First-principles data

compound & case & theory & remark & number of contacts from film Zr to electrode Ir, normalized by interface area [per nm²] & smallest interatomic separation between film-side Zr and electrode-side Ir [Å] & average Zr(film)–Ir(electrode) contact distance [Å] \\
\hline
short-circuited IrO$_2$(100)/Pca2_1-Hf$_{0.5}$Zr$_{0.5}$O$_2$(001)/IrO$_2$(100) heterostructure with each electrode terminated by its O plane & 8 cation planes thick, ordered alloy, rutile IrO2 strained to fit the film, abrupt single-domain model, polarization counted from cubic fluorite, with 1/2 O removed for each outermost cation at its top interface, polarized away from the top interface, at the interface that the polarization points toward & r²SCAN+rVV10 & not checked against measurements; the film reconstructed here & 7.6 & 2.91 & 3.22 \\